RPBE predicts that O at the asymmetric 61.9° grain boundary (1 -5 5)/(-7 -1 1) (Σ17) in bcc Mo (energetically lowest configuration sampled, 2.82 solute atoms per square nanometre) (remark: not checked against measurements; the solute changed the boundary's structure; a lower structure may exist) has a segregation energy from its most stable site in bulk Mo, mean per solute atom (negative if bound) of -2.47 eV.